zirconia (ZrO2) in P42/nmc, +3.6% biaxial strain in the (001) plane, other dimensions held by PBE → calculated minimum direct band gap 3.565 eV; vs experimental value: ZrO2 (tetragonal, P42/nmc): smallest direct gap 5.87 eV (film, nanostructure, 5 nm layers in Al2O3 nanolaminate, Al2O3 absorption subtracted, optical transmission and reflection)
AuBiS2 in P-6m2 by r2SCAN → formation energy -0.21 eV atom⁻¹
K2MnVF8 in P2/c by r2SCAN → magnetic moment 0.50 Bohr magnetons per atom
Pd3Au3Sn2 in Pmm2, -0.8% biaxial strain in the (001) plane by r2SCAN → atomic volume 17.3 Å^3/atom
ScBa2NbO6 in P4/mmm, +0.8% biaxial strain in the (001) plane by MACE-MPA-0 (machine-learned potential) → energy relative to the unstrained structure 1.737 meV/atom, mean biaxial stress (tension positive) 2.352 GPa
ordered BaZr0.5Hf0.5O3 in P4/mmm by SevenNet-0+D3(BJ) (machine-learned potential) → formation energy -3.43 eV atom⁻¹
B2 PdAl in Pm-3m by LDA → formation energy -0.92 eV atom⁻¹; vs experimental value: PdAl (phase not stated): formation enthalpy -180 kJ/mol
ordered Hf0.4Zr0.6O2 in R-3m, -1% uniaxial strain along [0001] by PET-MAD-S 1.6 (machine-learned potential) → energy relative to the unstrained structure 0.778 meV/atom, σ (uniaxial, tension positive) -2.263 GPa